Calculated properties

amorphous InGaZnO4 quenched at 270 K/ps, O atom (bonded to 2 In and 1 Zn; to 3 In and 2 Zn without the defect; 3.19 Å from the defect) at an O vacancy (charge +2; the missing O was bonded to 3 In and 1 Zn; nearest metals In at 1.8 Å, Zn at 2.2 Å, In at 2.4 Å, In at 2.6 Å and Zn at 3.3 Å) / LAK on r2SCAN geometries (remark: such values missed their lab check; a learned potential made the glass; includes a lasting rearrangement of the glass) / C_Q(¹⁷O): 3.02 MHz